Simulation summary

r2SCAN+rVV10 gives La6PdI10 (P-3m1, #164) a calculated density of 5.53 g cm⁻³, a signed distance to the hull of all other phases (positive above) of 14 meV/atom, an atomisation energy per atom of 4.15 eV/atom and a density of states at the Fermi energy of 0.17 per eV per atom. r2SCAN meta-GGA gives Na4Hg3Ga (R-3m) a formation enthalpy of -0.21 eV/atom. r2SCAN+D3 gives KHg5Br11 (C2/m, #12) a volume of 31.8 A^3/atom. DFT (PBE) predicts that ZrF3 (Pm-3m, #221) has a calculated density of 3.22 g cm⁻³, a signed distance to the hull of all other phases (positive above) of 132 meV/atom, an atomisation energy per atom of 5.76 eV/atom and a density of states at the Fermi energy of 0.48 per eV per atom. Experiment gives ZrF3 (phase not stated) a density of 4.26 g/cm³.